RPBE//rev-vdW-DF2 run on surface step CH3NC(CH3)NCH* + O* → CH3NC(CH3)NC* + OH* on the (0001) face of ruthenium finished: ΔE‡ from the separately adsorbed reactants = 1.71 eV
r2SCAN+rVV10 run on hydroxylated anatase TiO2(001), with 4.7 terminal OH per nm², after replacing 3.1 OH per nm² by Cl, reaction OH(surface) + HCl(g) → Cl(surface) + H2O(g), 1.28 nm² cell (remark: not checked against measurements) finished: ΔE_r averaged over coverage from 0 to this value = -0.05 eV, mean differential reaction energy over the coverage step from 1.6 per nm² to this coverage = -0.04 eV
HSE06 on r2SCAN+rVV10 geometries run on vacuum-separated Hf0.5Zr0.5O2 (011) slab containing 7 cation layers and constructed from the monoclinic structure (space group P21/c), alternating Hf and Zr planes, bare surfaces (remark: not checked against measurements) finished: surface energy (mean of both faces) = 1.68 J/m^2, total energy relative to the bulk m-phase (P21/c) = 562.0 meV per cation, absolute difference in E_vac between the top and bottom surfaces = 0.43 eV
r2SCAN+rVV10 run on initially clean Mo(110) after adsorption of 14.3 F atoms per nm², periodic surface cell, 0.84 nm² in area (remark: from a provisional projection) finished: average ICOHP of the F-Mo bonds for added F coordinated to 3 Mo = -2.06 eV, mean ICOBI per F–Mo bond, added F with 3 Mo neighbors = 0.22
r2SCAN+rVV10 run on Ruddlesden-Popper-type Ba2HfO4, I4/mmm film in (001) orientation, strained +2% along both in-plane directions (remark: not checked against measurements; functionals give different space groups) finished: avg. bond distance for Ba = 2.868 Å, shortest bond distance involving barium = 2.603 Å, Ba effective coordination number = 8.4, largest deviation of Ba from its ideal lattice site = 0.06 Å, avg. bond distance for Hf = 2.105 Å, shortest bond distance involving hafnium = 2.082 Å
transition-state theory on r2SCAN+rVV10 run on a-GeS2, one H2 molecule, single-cell bottleneck, center-to-nearest-atom distance 2.27 Å in the pristine glass, closest approach 2.56 Å between H and S (remark: not checked against measurements; a learned potential made the glass; the top is approximate, as no saddle converged; uncertain by an order of magnitude or more; a real film may be far more permeable) finished: log₁₀ gas permeability in mol·m/(m²·s·Pa), that cell, dilute limit, 25 °C = -18.9, log₁₀ gas permeability in mol·m/(m²·s·Pa), that cell, dilute limit, 200 °C = -16.6, log₁₀ gas permeability in mol·m/(m²·s·Pa), that cell, dilute limit, 400 °C = -15.3
HSE06 (relaxed in HSE06) run on oxygen vacancy in amorphous In–Zn–O (In:Zn = 1:3), Fermi energy at E_C, chemical potential set by ½O2 (remark: a learned potential made the glass; not checked against measurements) finished: std. dev. over samples of E_f at the most stable site, charge +2 = 0.34 eV, std. dev. over samples of E_f at the most stable site, charge 0 = 0.31 eV
r2SCAN-D4//ωB97X-D3(BJ) run on the gas-phase dissociation AsCl2Br → AsCl2 + Br (remark: not checked against measurements) finished: ΔE_diss(0 K) = 2.64 eV
r2SCAN ΔSCF on HSE06 geometries run on SiO2/Si0.5Ge0.5(001) strained to Si, O atom (bonded to 2 Si at 1.61 to 1.63 Å with an angle of 167°; 1.6 Å from the defect's centre; 0.4 Å into the amorphous SiO2 from the interface) at a Si dangling bond (backed by one Ge, one O and one Si) (charge 0; spin moment 1 μB; 0.7 Å into the Si0.5Ge0.5 from the interface) in a stack (remark: atoms' shifts narrowly missed their lab check; one small model of the interface; the alloy is an ordered stand-in; the mean of any spin-split line) finished: O 1s core-level shift relative to the same atom in the defect-free structure = -0.05 eV
r2SCAN-D4//ωB97X-D3(BJ) run on the gas-phase dissociative electron attachment e⁻ + GeMe2I2 → GeMeI2 + CH3⁻ (remark: not checked against measurements) finished: thermochemical onset at 0 K = 3.01 eV
LDA run on perovskite SrTiO3 with 1 Al and 1 Nb both substituting for Ti per 8 formula units, most stable configuration found, stress-free, Pm symmetry, pseudocubic setting (a ≤ b ≤ c) (remark: not checked against measurements; omits the quantum motion that keeps real SrTiO3 non-polar; includes local shifts around the defects) finished: mean Ti polar displacement along the a axis = 0.018 Å, average b-axis polar displacement of titanium atoms = 0.019 Å, polar displacement parallel to c averaged over titanium sites = 0.000 Å
HSE06 on r2SCAN+rVV10 geometries run on free-standing (0001) film of 5 cation layers cut from layered hexagonal (P63/mmc) GaN, indices based on a 3.3 × 3.3 × 4.7 Å unit cell, bare surfaces (remark: not checked against measurements) finished: surface energy (mean of both faces) = 0.32 J/m^2, energy above the bulk wurtzite phase (P63mc) = 568.8 meV per cation, energy of the crystal that it was cut from relative to the bulk wurtzite (P63mc) phase = 493.2 meV per cation, absolute difference in E_vac between the top and bottom surfaces = 0.02 eV
r2SCAN ΔSCF on r2SCAN+rVV10 geometries run on bare Si(100) p(2×2) surface with tilted dimers, surface Si atom (bonded to 3 Si, and to Ga of the adsorbate; 0.4 Å below the adsorbate-free surface's top heavy atom) beside intact adsorbed GaCl3, adsorbed at a surface density of 0.85 × 10¹⁴ per cm² (remark: its lab check passed, but had no case like this; partly dissociated, with a bond stretched by over 18%; at best metastable, as a reacted form is lower) finished: Si 2p3/2 BE (vs. E_vac of the adsorbate-free surface, one-point calibration to experiment) = 104.79 eV, XPS chemical shift of Si 2p3/2 from the substrate component = 0.54 eV, Si 2p3/2 XPS shift due to initial-state effects, measured from the substrate's own peak = 0.57 eV, core-hole screening contribution to the Si 2p3/2 BE shift relative to the substrate signal = -0.03 eV
PBE0-D3(BJ)//ωB97X-D3(BJ) run on gaseous NbOCl3, name: trichlorooxoniobium (remark: not checked against measurements) finished: IP_vert = 11.72 eV, adiabatic ionisation potential (AIP) = 11.43 eV, vertical electron affinity (VEA) = 1.63 eV, adiabatic electron affinity (AEA) = 2.16 eV, negative-ion vertical detachment energy = 2.65 eV
ωB97M-V//r2SCAN+rVV10 run on HF on clean InP(110), molecular adsorbate, areal density 0.68 nm⁻² (remark: the same calculation in r2SCAN+rVV10 missed its lab check) finished: adsorption energy, negative when adsorption is favourable = -0.60 eV
HSE06 on r2SCAN geometries run on amorphous InZnO_x (In/Zn = 1/1), In atom (bonded to 4 O at 2.07 to 2.11 Å), pristine, quenched model 2 (remark: such values missed their lab check, which had only other elements; a learned potential made the glass) finished: nuclear quadrupole interaction constant C_Q(¹¹⁵In) = 249 MHz